First-principles data

Within PBEsol ΔSCF on r2SCAN+rVV10 geometries, a surface Hf atom (bonded to 6 O, and to O of the adsorbate; 1.6 Å below the adsorbate-free surface's top heavy atom; one of 2 alike) beside intact adsorbed SO2 on hydroxylated m-HfO<sub>2</sub>(-111) slab with 2.3 singly coordinated and 2.3 bridge-bonded OH groups per nm² of surface (at a coverage of 0.76/nm²) (remark: its lab check passed, but had no case like this; its calibration, in a metal, may not carry over; less sure for a transition metal in a compound) is found to have a Hf 4f7/2 BE (vs. E<sub>vac</sub> of the adsorbate-free surface, one-point calibration to experiment) of 21.25 eV.